DFT results

Q: What does PET-OMAD-S (machine-learned potential) give for the niobium vanadium boride NbVB4 (Pmmm) ((1,1) superlattice)?
A: The shear modulus (Hill average) is 197.6 GPa, the Young's modulus (Hill average) is 466.9 GPa, the Poisson's ratio (Hill average) is 0.181, the longitudinal speed of sound in a polycrystal is 9.098 km/s, the transverse speed of sound in a polycrystal is 5.676 km/s and the elastic Debye temperature is 914.4 K.

Task: estimate the PET-OMAD-S (machine-learned potential) result for AgInS2 (P3m1).
Answer: shear modulus (Hill average) 16.46 GPa, Young's modulus (Hill average) 45.83 GPa, elastic constant C11 89.77 GPa, elastic constant C12 54.96 GPa, elastic constant C13 54.59 GPa and elastic constant C33 139.1 GPa

Task: estimate the MACE-MPA-0 (machine-learned potential) result for the Ta-Nb-W-Mo compound Ta2NbWMo2 (Cmmm).
Answer: shear modulus (Hill average) 81.78 GPa, Young's modulus (Hill average) 223.0 GPa, Poisson's ratio (Hill average) 0.364, longitudinal speed of sound in a polycrystal 5.309 km/s, transverse speed of sound in a polycrystal 2.458 km/s and elastic Debye temperature 320.7 K

Task: estimate the MACE-MPA-0 (machine-learned potential) result for the hafnium gallium carbide Hf6Ga2C (P4/mmm) (lattice fixed to that of Ti6Ga2C).
Answer: lowest optical phonon at the zone centre (negative if imaginary) 91.74 cm⁻¹

Q: What does HSE06 give for magnesium hafnate (MgHfO3) (Cmcm)?
A: The computed smallest direct gap is 5.329 eV.

Task: estimate the HLE17 result for B5P2AsBiSb (P1).
Answer: hole mass (harmonic mean over directions) 0.326 m_e

Q: What does r²SCAN give for the Ta-Ag compound TaAg (C2/m)?
A: The density of states within about 0.4 eV of the Fermi level is 0.850 states/eV per atom and the highest zone-centre vibration of the computed cell is 180.5 cm⁻¹.

Task: estimate the GGA-PBEsol result for digallium pentatelluride (Ga2Te5) (I4/m) (under uniaxial strain of -1.2% in the [001] direction).
Answer: volume 29.9 Å³/atom

Q: What does LDA give for the calcium scandium sulfide CaScS2 (R-3m)?
A: The formation energy is -2.23 eV/atom.

Q: What does GGA-PBEsol give for the Ca-Zn-Ga compound Ca3Zn2Ga (P4/mmm) (biaxially strained by -1% in the (100) plane)?
A: The lowest optical phonon at the zone centre (negative if imaginary) is 87.07 cm⁻¹.

Q: What does HSE06 give for the strontium magnesium gold germanide SrMgAuGe2 (I-4m2)?
A: The density of states within about 0.4 eV of the Fermi level is 0.203 states/eV per atom and the highest zone-centre vibration of the computed cell is 268.6 cm⁻¹.

Q: What does LDA give for delafossite silver indium oxide (R-3m) (under uniaxial strain of +2.4% in the [1-100] direction)?
A: The energy relative to the unstrained cell is 3.305 meV/atom and the uniaxial stress, positive in tension is 3.074 GPa.

Task: estimate the HSE06 result for AgSeF6 (Fm-3m).
Answer: lowest optical phonon at the zone centre (negative if imaginary) 34.96 cm⁻¹

Q: What does AM05 give for Pb2CdSnSe4 (R3m)?
A: The lowest optical phonon at the zone centre (negative if imaginary) is 43.87 cm⁻¹.

Task: estimate the r²SCAN result for the cesium calcium oxide Cs2CaO2 (P-3m1).
Answer: formation energy -1.84 eV/atom

Task: estimate the HSE06 result for the silver bismuth selenide AgBiSe (Pnma) (remark: doubtful: it includes the strain energy of another functional's geometry).
Answer: formation energy -0.14 eV/atom